When the pre-reactive complex of the gas-phase protonolysis reaction VOCl3 + HN(CH3)2 -> VO(N(CH3)2)Cl2 + HCl (singlet spin state) is calculated with ωB97X-D3(BJ), the r_V–Cl (bond cleaved in the reaction) is 2.23 Å, the Mayer bond index of the V-Cl bond that the reaction cleaves is 0.97, the r_H–N (bond cleaved in the reaction) is 1.02 Å, the Mayer bond index of the H-N bond that the reaction cleaves is 0.94, the r_V–N (bond formed during the reaction) is 2.20 Å and the V-N MBO (bond formed on reaction) is 0.51.
When the precursor complex in the gas-phase ligand metathesis of VCl4 with AlH(CH3)2 giving VHCl3 and Al(CH3)2Cl (doublet state) is calculated with ωB97X-D3(BJ), the r_V–Cl (bond cleaved in the reaction) is 2.16 Å, the Mayer bond index of the V-Cl bond that the reaction cleaves is 1.02, the r_Al–H (bond cleaved in the reaction) is 1.60 Å, the Mayer bond index of the Al-H bond that the reaction cleaves is 0.94, the r_V–H (bond formed during the reaction) is 3.94 Å and the V-H MBO (bond formed on reaction) is 0.00.